| compound | system | theory | atomic spin population (Voronoi partitioning) [electrons] | l = 0 projected spin population in the atom's PAW sphere [electrons] | p-orbital spin population in the atom's PAW sphere [electrons] | d-projected spin magnetization within the atom's PAW sphere [electrons] |
|---|---|---|---|---|---|---|
| baddeleyite-type HfO₂ | pair made of a silicon substitutional on hafnium and a silicon substitutional on hafnium, charge +1, spin 1/2, about C1 symmetry, nucleus: Hf with 7 O at 2.01 to 2.27 Å, 2.27 Å from the atom with the most spin | HSE06 | -0.014 | -0.001 | -0.001 | -0.013 |